First-principles data

With r2SCAN, we obtain for Cu4SbV [P4/mmm] a density of 8.76 g/cc, an atomisation energy per atom of 3.77 eV per atom and a density of states at the Fermi level of 0.322 per eV per atom.
Calculations on La2C2O [P4/nmm] with r2SCAN+rVV10 yield a density of 6.08 g/cc, an energy above the convex hull of competing phases of 43 meV atom⁻¹, an atomisation energy per atom of 6.77 eV per atom and a density of states at the Fermi level of 0.37 per eV per atom.
Calculations on O2SbTl [I-4] with r2SCAN+rVV10 yield a density of 7.93 g/cc, an energy above the convex hull of competing phases of -10 meV atom⁻¹ and an atomisation energy per atom of 3.92 eV per atom.
With r2SCAN, we obtain for AsTi [P63/mmc] a density of 5.90 g/cc, an energy above the convex hull of competing phases of -156 meV atom⁻¹, an atomisation energy per atom of 4.84 eV per atom and a density of states at the Fermi level of 0.47 per eV per atom.
With r2SCAN, we obtain for Ba2NaO5V [Pnma] a density of 4.83 g/cc, an energy above the convex hull of competing phases of 16 meV atom⁻¹ and an atomisation energy per atom of 5.48 eV per atom.
Calculations on As2Pd2Sr3 [Immm] with r2SCAN yield a density of 5.66 g/cc, an energy above the convex hull of competing phases of 47 meV atom⁻¹, an atomisation energy per atom of 3.79 eV per atom and a density of states at the Fermi level of 0.31 per eV per atom.
With r2SCAN+rVV10, we obtain for CuI3Pb [P63mc] a density of 6.12 g/cc, an energy above the convex hull of competing phases of 51 meV atom⁻¹ and an atomisation energy per atom of 2.79 eV per atom.
Calculations on AsLiS2Tm2 [P-3m1] with HSE06 yield a density of 6.36 g/cc.
With r2SCAN+rVV10, we obtain for I2LiNSr2 [P-3m1] a density of 4.74 g/cc, an energy above the convex hull of competing phases of 10 meV atom⁻¹ and an atomisation energy per atom of 3.55 eV per atom.
Experiment gives Ag2S (P21/c) a density of 7.23 g/cm³ (298 K) and a cohesive energy of 3.03 eV per atom (heats of formation). With r2SCAN, we obtain for Ag2S [Cmcm] a density of 6.73 g/cc, an energy above the convex hull of competing phases of -46 meV atom⁻¹ and an atomisation energy per atom of 3.02 eV per atom.
With r2SCAN, we obtain for F6PbZn [R-3] a density of 5.81 g/cc, an energy above the convex hull of competing phases of -32 meV atom⁻¹ and an atomisation energy per atom of 3.49 eV per atom.
With r2SCAN, we obtain for In2NTi2 [P-3m1] a density of 6.89 g/cc, an energy above the convex hull of competing phases of 123 meV atom⁻¹, an atomisation energy per atom of 4.64 eV per atom and a density of states at the Fermi level of 0.84 per eV per atom.
Calculations on Ag2HgO2 [I4/mmm] with r2SCAN+rVV10 yield a density of 9.56 g/cc, an energy above the convex hull of competing phases of 122 meV atom⁻¹, an atomisation energy per atom of 2.73 eV per atom and a density of states at the Fermi level of 0.22 per eV per atom.
Calculations on Ag4Au3Pt2 [P-3m1] with r2SCAN+rVV10 yield a density of 15.84 g/cc, an energy above the convex hull of competing phases of 34 meV atom⁻¹, an atomisation energy per atom of 4.08 eV per atom and a density of states at the Fermi level of 0.32 per eV per atom.
With r2SCAN, we obtain for Al4Pa [Cmcm] a density of 5.88 g/cc, an energy above the convex hull of competing phases of 71 meV atom⁻¹, an atomisation energy per atom of 4.30 eV per atom and a density of states at the Fermi level of 0.87 per eV per atom.
With PBE, we obtain for Mo2Ti [I4/mmm] a density of 8.37 g/cc, an energy above the convex hull of competing phases of -30 meV atom⁻¹, an atomisation energy per atom of 6.12 eV per atom and a density of states at the Fermi level of 0.74 per eV per atom.
Experimentally, LiBr(H2O) (phase not stated) has a density of 2.51 g/cm³. With r2SCAN, we obtain for LiBr·H2O [Cmcm] a density of 2.75 g/cc and an atomisation energy per atom of 3.44 eV per atom.
Calculations on ordered Ba0.5Ca0.5F2 [R-3m] with r2SCAN yield a density of 4.24 g/cc, an energy above the convex hull of competing phases of 61 meV atom⁻¹ and an atomisation energy per atom of 5.43 eV per atom.
Calculations on HfPbPd [P4mm] with r2SCAN+rVV10 yield a density of 12.61 g/cc, an energy above the convex hull of competing phases of 159 meV atom⁻¹, an atomisation energy per atom of 5.11 eV per atom and a density of states at the Fermi level of 0.69 per eV per atom.
Calculations on ordered ThNBr0.5Cl0.5 [P4mm] with r2SCAN yield a density of 8.14 g/cc, an energy above the convex hull of competing phases of 6 meV atom⁻¹ and an atomisation energy per atom of 6.35 eV per atom.
With r2SCAN, we obtain for ordered Cs0.2K0.8F [I4/m] a density of 3.10 g/cc, an energy above the convex hull of competing phases of 26 meV atom⁻¹ and an atomisation energy per atom of 3.74 eV per atom.
With r2SCAN+rVV10, we obtain for CaGe2Ir2 [I4/mmm] a density of 10.68 g/cc, an energy above the convex hull of competing phases of -104 meV atom⁻¹, an atomisation energy per atom of 5.83 eV per atom and a density of states at the Fermi level of 0.25 per eV per atom.
With BEEF-vdW, we obtain for ClHSc2 [P3m1] a density of 3.12 g/cc and a density of states at the Fermi level of 0.34 per eV per atom.
In experiments on TiO2 (P42/mnm), the density is 4.24 g/cm³ (rutile) and the cohesive energy is 6.6 eV per atom (rutile). With r2SCAN+rVV10, we obtain for rutile TiO2 [P42/mnm] a density of 4.28 g/cc, an energy above the convex hull of competing phases of 9 meV atom⁻¹ and an atomisation energy per atom of 6.91 eV per atom.
Calculations on ordered CuI0.5Cl0.5 [I-42d] with r2SCAN+rVV10 yield a density of 5.32 g/cc, an energy above the convex hull of competing phases of 57 meV atom⁻¹ and an atomisation energy per atom of 3.11 eV per atom.
With PBEsol, we obtain for CLa2Sc2Sn2 [I4/mmm] a density of 5.94 g/cc and a density of states at the Fermi level of 0.16 per eV per atom.
Calculations on NpOTe [P4/nmm] with r2SCAN yield a density of 9.20 g/cc, an energy above the convex hull of competing phases of -14 meV atom⁻¹, an atomisation energy per atom of 5.64 eV per atom and a density of states at the Fermi level of 0.03 per eV per atom.
Calculations on Br6Cs2CuSb [R3m] with r2SCAN+rVV10 yield a density of 4.46 g/cc, an energy above the convex hull of competing phases of 28 meV atom⁻¹ and an atomisation energy per atom of 2.94 eV per atom.
Calculations on K2O7SrTa2 [I4/mmm] with r2SCAN yield a density of 6.16 g/cc, an energy above the convex hull of competing phases of -44 meV atom⁻¹ and an atomisation energy per atom of 6.26 eV per atom.
Calculations on Nb2CSe2 [R-3m] with r2SCAN+rVV10 yield a density of 6.80 g/cc, an atomisation energy per atom of 6.21 eV per atom and a density of states at the Fermi level of 0.149 per eV per atom.
With r2SCAN, we obtain for Ge2K2O3 [I213] a density of 3.51 g/cc, an energy above the convex hull of competing phases of 57 meV atom⁻¹ and an atomisation energy per atom of 4.17 eV per atom.
Calculations on AlO3Tm perovskite with r2SCAN yield a density of 8.18 g/cc and an energy above the convex hull of competing phases of 0 meV atom⁻¹.